DFT results

Q: What does HSE06 give for O at an interstitial site near the interface between (11-20)-oriented 4H-SiC and its SiO2 overlayer (0.0 Å into the amorphous SiO2 from interface 1, bonded to 3 Si at charge +2, bonded to 2 Si at charge -2) (remark: one site in one model; a metastable level; includes a wider rearrangement of the stack; the defect moves or rebonds away from this site; its depth differs with its charge; this method missed its lab check; includes rebonding)?
A: The E_opt(+1 → 0) above E_V of 4H-SiC is 3.30 eV, the reorganisation energy released in charge state 0 after vertical charge transition from +1 is 2.59 eV and the mass-weighted distortion ΔQ (+1/0) is 13.1 amu^½ Å.